{"formula": "Ca4IrCu", "sg": "#15", "case": "(001) slab, film 8.0 angstroms in thickness", "xc": "r²SCAN+D3(BJ)-ATM+SOC", "remark": "doubtful: it includes the strain energy of another functional's geometry", "surface energy per unit area [J m⁻²]": 0.82}
{"formula": "VNiGe", "sg": "#62", "case": "(001) slab, film 7.0 angstroms in thickness", "xc": "DFT (r2SCAN)", "surface energy per unit area [J m⁻²]": 2.15}
{"formula": "Ti2Ni", "sg": "I4/mmm", "case": "(110) surface, 12.6 Å film", "xc": "DFT (PBEsol)", "surface energy per unit area [J m⁻²]": 2.20}
{"formula": "LaPdMnGe2", "sg": "I-4m2", "case": "(100) surface, 6.4 Å film", "xc": "SevenNet-l3i5 (machine-learned potential)", "surface energy per unit area [J m⁻²]": 1.01}
{"formula": "Ti5Se4", "sg": "#87", "case": "(101) slab, film 6.5 angstroms in thickness", "xc": "MACE-MPA-0 (machine-learned potential)", "surface energy per unit area [J m⁻²]": 1.18}
{"formula": "MnCuGa", "sg": "P-6m2", "case": "(11-20) surface, 10.2 Å film", "xc": "DFT (PBEsol)", "surface energy per unit area [J m⁻²]": 1.75}
{"formula": "Nb3Pd2", "sg": "#139", "case": "(101) slab, film 5.5 angstroms in thickness", "xc": "DFT (PBEsol)", "surface energy per unit area [J m⁻²]": 2.46}
{"formula": "TaZn3", "sg": "#194", "case": "(0001) slab, film 20.0 angstroms in thickness", "xc": "hybrid DFT (HSE06)", "remark": "doubtful: it includes the strain energy of another functional's geometry", "surface energy per unit area [J m⁻²]": 1.84}